We ran RPBE on rescaled r2SCAN geometries on Cl bound to the Ti vacancy in Ti2CN in I4_1/amd (Cl next to 5 Ti and 4 C and 5 N, host C displaced off the lattice sites, including the vacancy's formation, Cl taken from Cl2 gas, removed Ti referred to the pure element) (remark: not checked against measurements) and found that its solution energy without ZPE correction is 6.25 eV and its ZPE-corrected solution energy (ZPE from r2SCAN) is 6.30 eV.

When a substitutional Co impurity at the Si site (CoSi) in rhodium monosilicide (RhSi) in Pnma is calculated with DFT (r2SCAN) (remark: not checked against measurements), the heat of solution of cobalt (references: bulk Co and bulk Si) is 2.75 eV.

We ran PBEsol on r2SCAN geometries on a substitutional Zr impurity at the Al site (ZrAl) in Ta2AlC in P6_3/mmc (remark: not checked against measurements) and found that its heat of solution of zirconium (references: bulk Zr and bulk Al) is 0.85 eV.

We ran PBEsol on r2SCAN geometries on Y_i in amorphous WSi2 (starting positions at the largest voids, after relaxation, mean over sites) (remark: not checked against measurements; a learned potential made the glass) and found that its solution energy relative to bulk Y is -1.34 eV.

When one Kr atom in amorphous Al2SiO5 (at one cell's lowest site, centred 2.47 Å from the nearest atom of the undisturbed glass, closest contact Kr to O 2.85 Å) is calculated with PBE0-D3(BJ) on r2SCAN+rVV10 geometries (remark: not checked against measurements; a learned potential made the glass; bonds of the glass change; counted from a lower form of the glass), the insertion energy (from the gas phase, negative when bound) is 1.04 eV.

We ran DD-PBE0 on r2SCAN geometries on Ru_i in amorphous TiSi2O6 (charge state +1, EF at midgap, averaged over the lowest-energy site of each cell) (remark: not checked against measurements; a learned potential made the glass; charge or spin leaves the guest in some cells) and found that its solution energy referenced to the isolated Ru atom is -3.38 eV.

When Sn_i in amorphous HfO2 (charge state +1, EF at midgap, averaged over the lowest-energy site of each cell) is calculated with DD-PBE0 on r2SCAN geometries (remark: not checked against measurements; a learned potential made the glass; an electronic state is unsure; the glass settled further in some cells), the solution energy referenced to the isolated Sn atom is -1.38 eV.

We ran RPBE on r2SCAN geometries on a substitutional Pt impurity at the Sc site (PtSc) in ScAl in Pm-3m (remark: not checked against measurements; may not be converged with the cell's size) and found that its heat of solution of platinum (references: bulk Pt and bulk Sc) is -0.81 eV.